Simulation summary

tetragonal Cr15Sb (I41/amd), far configuration | hybrid DFT (HSE06) (remark: doubtful: it includes the strain energy of another functional's geometry) | pair association energy (negative favors association) 0.428 eV
MnMo5Ru2C4N4 (P3m1), close pair | DFT-PBEsol (remark: doubtful: the cells may differ in a second way, such as a distortion that only some of them made, so their differences needn't come from the stated change) | pair association energy (negative favors association) -0.301 eV
orthorhombic Pt7ZnSc4 (Imm2), middle dopant–dopant configuration | PET-MAD-S 1.6 (machine-learned potential) | pair association energy (negative favors association) 0.069 eV
triclinic Sn5InGe6Si4 (P1), middle dopant–dopant configuration | DFT (r2SCAN) (remark: doubtful: the reference from which the result counts may be unsound) | pair association energy (negative favors association) 0.128 eV
Sr3Ag3Zn7Ga (P1), far pair | DFT-PBEsol (remark: doubtful: the reference from which the result counts may be unsound) | pair association energy (negative favors association) 0.036 eV
triclinic Cd15Mg6Sb2Te19 (P1), far configuration | r²SCAN+D3(BJ) (remark: doubtful: it includes the strain energy of another functional's geometry) | pair association energy (negative favors association) 0.507 eV
monoclinic GaAl9Mn3 (C2/m), middle dopant–dopant configuration | r²SCAN+rVV10 (remark: doubtful: it includes the strain energy of another functional's geometry) | pair association energy (negative favors association) -0.002 eV
cubic Al4Au7PtHf4 (F-43m), far configuration | MACE-MPA-0 (machine-learned potential) | pair association energy (negative favors association) 0.144 eV
monoclinic Al3Ga6As5TeSb3 (Cm), two dopants in close proximity | DFT-PBEsol (remark: doubtful: the cells may differ in a second way, such as a distortion that only some of them made, so their differences needn't come from the stated change) | pair association energy (negative favors association) 0.183 eV
hexagonal Zn8CS7 (P63mc), far configuration | hybrid DFT (HSE06) (remark: doubtful: it includes the strain energy of another functional's geometry) | pair association energy (negative favors association) 0.531 eV
monoclinic In6Ga12As3Bi2Sb13 (Cm), two dopants in close proximity | PET-MAD-S 1.6 (machine-learned potential) | pair association energy (negative favors association) -0.039 eV
orthorhombic Mo15Sr (Cmmm), middle dopant–dopant configuration | hybrid DFT (HSE06) (remark: doubtful: it includes the strain energy of another functional's geometry) | pair association energy (negative favors association) 0.078 eV
triclinic SnAl8Sr9Si18 (P1), middle dopant–dopant configuration | DFT-PBEsol (remark: doubtful) | pair association energy (negative favors association) 0.125 eV
tetragonal AgTi7C8 (P4/mmm), far configuration | HSEsol (remark: doubtful: it includes the strain energy of another functional's geometry) | pair association energy (negative favors association) -0.337 eV
triclinic ZnHg2Cd3SbSe5 (P1), two dopants in close proximity | hybrid DFT (HSE06) (remark: doubtful: it includes the strain energy of another functional's geometry) | pair association energy (negative favors association) -1.131 eV
monoclinic Ga3Pt2Rh10La6As9 (C2), two dopants in close proximity | PET-MAD-S 1.6 (machine-learned potential) (remark: doubtful: the cells may differ in a second way, such as a distortion that only some of them made, so their differences needn't come from the stated change) | pair association energy (negative favors association) -0.087 eV
monoclinic MgIn8Se7 (Cm), middle dopant–dopant configuration | r²SCAN+rVV10 (remark: doubtful) | pair association energy (negative favors association) -0.497 eV
triclinic PdHf7N8 (P1), middle dopant–dopant configuration | PET-OMat-S (machine-learned potential) (remark: doubtful: a label or description may not fit the structure that was computed) | pair association energy (negative favors association) -0.374 eV
Ge9S9AsSe8, sheet, middle pair | hybrid DFT (HSE06) (remark: doubtful: it includes the strain energy of another functional's geometry) | pair association energy (negative favors association) -0.917 eV
triclinic Sn2Zn2Cu4TeS5Se2 (P1), middle dopant–dopant configuration | DFT-PBEsol | pair association energy (negative favors association) 0.024 eV
monoclinic CdAl7In6Mg2Sr4 (C2), two dopants in close proximity | MACE-MPA-0 (machine-learned potential) | pair association energy (negative favors association) -0.036 eV
rhombohedral Ga6In3As8Te (R3m), far configuration | r²SCAN+rVV10 (remark: doubtful) | pair association energy (negative favors association) 0.151 eV
triclinic Al3GaB4CN7 (P1), far configuration | TM (remark: doubtful: it includes the strain energy of another functional's geometry) | pair association energy (negative favors association) -1.933 eV
monoclinic Ga2Ag2Mg2Se5I (Cm), middle dopant–dopant configuration | hybrid DFT (HSE06) (remark: doubtful: it includes the strain energy of another functional's geometry) | pair association energy (negative favors association) -0.658 eV
monoclinic Pt7SbS8 (C2), two dopants in close proximity | DFT-PBEsol | pair association energy (negative favors association) -0.904 eV
monoclinic Pd7SeTe8 (Cm), far configuration | PET-OMat-S (machine-learned potential) (remark: doubtful: the cell, or its vacuum, may be too small for this result) | pair association energy (negative favors association) 0.011 eV
orthorhombic Pd8Te7Cl (Pmm2), middle dopant–dopant configuration | DFT (r2SCAN) (remark: doubtful: the cell's symmetry or starting geometry may have kept it from a lower structure) | pair association energy (negative favors association) 0.231 eV
triclinic Ba4BO7 (P1), middle dopant–dopant configuration | hybrid DFT (HSE06) (remark: doubtful: it includes the strain energy of another functional's geometry) | pair association energy (negative favors association) -0.848 eV
triclinic La3Sr3Na3O2F16 (P1), two dopants in close proximity | r²SCAN+D4 | pair association energy (negative favors association) -1.601 eV
monoclinic Y3LaCa4Te7S (C2/m), middle dopant–dopant configuration | PET-OMAD-S (machine-learned potential) | pair association energy (negative favors association) 0.237 eV
monoclinic W8ZnN9 (Cc), middle dopant–dopant configuration | hybrid DFT (HSE06) (remark: doubtful: it includes the strain energy of another functional's geometry) | pair association energy (negative favors association) 0.453 eV
orthorhombic Cu11LiPt4 (Ama2), far configuration | SevenNet-l3i5 (machine-learned potential) | pair association energy (negative favors association) 0.019 eV